Calculated properties

compound; space group; theory; remark; heat of formation [eV/atom]
RbLi₂VO₄ (rubidium lithium vanadium oxide); I4̄2m; MS2; -; -2.31
Na2YScSeS3; Pm; r²SCAN+D3(BJ); doubtful: it includes the strain energy of another functional's geometry; -2.11
SnZnAgNaS₄; I4̄; r²SCAN+D3(BJ)+SOC; -; -0.77
Sc2RuCo; P4/mmm; BEEF-vdW; -; -0.47
Ba₃Au₂Cu₂As₄ (barium gold copper arsenide); P3̄m1; DFT (PBEsol); -; -0.66
AlLa2; C2/c; MS2; doubtful: it includes the strain energy of another functional's geometry; -0.24
K-Li-Bi compound KLi₂Bi; Pmmn; PBEsol+D3; -; -0.53
SnCa₈GeP₂; I4/mmm; r2SCAN meta-GGA; -; -0.89
Ag-Mg-Sn compound AgMgSn; I4mm; DFT-LDA; -; -0.11
La-Pt-Al compound LaPt₄Al₃; R3̄m; rev-vdW-DF2; doubtful: it includes the strain energy of another functional's geometry; -1.09
Ta₂CaSr₂BaO₉; P3̄m1; r²SCAN+D3(BJ); -; -3.34
Na₂KBN₂; I4/mmm; RPA@r²SCAN; -; -0.62